O_Si in TiSi2(111) (C54 phase, Si termination, depth 4.4 Å), a < b < c setting, O relaxes off-site by RPBE on rescaled rev-vdW-DF2 geometries (remark: the same calculation in rev-vdW-DF2 missed its lab check on pure metals; the clean surface is partly reconstructed) → ΔE for host + H2O(g) → host with O replacing one Si + H2(g) + Si(s) 2.03 eV
W substituting for one Ti atom at a depth of 1.1 Å in Si/Ti-terminated Ti5Si3(0001) by rev-vdW-DF2 (remark: this method missed its lab check on pure metals) → ΔE_sub (W from W(s), Ti to Ti(s)) 0.62 eV
one Zn atom replacing one Al atom 5.4 Å under the Al-terminated (110) face of Al3Ti by rev-vdW-DF2 (remark: this method missed its lab check on pure metals) → ΔE_sub (Zn from Zn(s), Al to Al(s)) 0.49 eV
Br substituting for one Ni atom at a depth of 0.2 Å in Al/Ni-terminated NiAl(110), off-site relaxation of Br by BEEF-vdW on rescaled rev-vdW-DF2 geometries (remark: the same calculation in rev-vdW-DF2 missed its lab check on pure metals) → formation energy of substitutional Br on the Ni site, with μ_Br from gas-phase HBr − ½ H2 and μ_Ni from ferromagnetic bulk Ni -0.35 eV, segregation energy ΔE_seg referenced to a like site 4.2 Å beneath the surface (negative values favour this site) -5.45 eV